Simulation summary

Within HSE06 (relaxed in HSE06), V_O in a-In-Ga-Zn-O (In:Ga:Zn = 2:1:2) (structure 4, 161 atoms per cell) (remark: a learned potential made the glass; not checked against measurements; corrected for the glass's own relaxation) is found to have a macroscopic migration barrier, highest saddle on the easiest long-range path minus deepest-site energy, q = +2 of 1.45 eV.

Within r2SCAN+rVV10, antipolar orthorhombic (Pbca) HfO2 with Ce on 6.25% of the cation sites (clamped to the polar phase's (001) plane at -3% biaxial strain, in its own lowest orientation, one quasi-random Hf30Ce2O64 cell) (remark: not checked against measurements) is found to have a calculated energy band gap (counting any defect levels) of 2.6 eV.

3C-SiC (F-43m) with Ga on 3.12% of the Si sites (1.5×10²¹ cm⁻³) (periodic array of neutral dopants, at the undoped r2SCAN lattice, no spin-orbit coupling) was studied in TASK on r2SCAN geometries (remark: not checked against measurements), where its energy shift upon doping of the lowest component of the split valence band maximum equals -0.632 eV, its VBM spectral weight (lowest split component) equals 9 %, its doping-induced shift of the second-lowest VBM-derived level equals 0.139 eV and its spectral weight in the next-to-lowest level arising from valence band edge splitting equals 89 %.

An O atom (bonded to 2 Ga at 1.78 Å) in amorphous Ga2O3 (non-defective cell, melt-quench realization 2) was studied in HSE06 on r2SCAN geometries (remark: such values missed their lab check; a learned potential made the glass), where its ¹⁷O NMR quadrupolar coupling parameter C_Q equals 5.02 MHz.

Within RPBE, the point defect N_{i} in fcc Al (at the global minimum of its migration energy profile) (remark: the same calculation in PBEsol missed its lab check) is found to have a relaxation volume of 10.8 Å³.

A surface Ru atom (bonded to 9 Ru, and to N of the adsorbate; level with the adsorbate-free surface's top heavy atom; one of 2 alike) beside the adsorbed product of the step Ta(NMe2)5 → Ta(NMe2)4* + NMe2* on bare (0001)-oriented ruthenium surface (coverage 0.99 × 10¹⁴ cm⁻²) was studied in r2SCAN on r2SCAN+rVV10 geometries (remark: the product may have lower forms), where its Bader atomic charge q(Ru) in the electronic ground state equals 0.11 e and its Bader atomic charge q(Ru) in the core-hole final state, hole charge counted equals -0.18 e.

Within PBE0-D3(BJ)//ωB97X-D3(BJ), the gas-phase dissociative ionization e⁻ + AlMe2Ph → AlMe2 + Ph⁺ + 2 e⁻ (remark: not checked against measurements) is found to have a thermodynamic threshold (T = 0 K) of 12.09 eV.

the reaction Ni(cyclo[CCHCHCHCH])(Cp)* → Ni(Cp)* + cyclo[CCHCHCHCH]* on Ni/Si-terminated NiSi(111) was studied in rev-vdW-DF2 (remark: this method puts whole depositions too far uphill), where its ΔE_rxn (species adsorbed separately) equals -0.51 eV.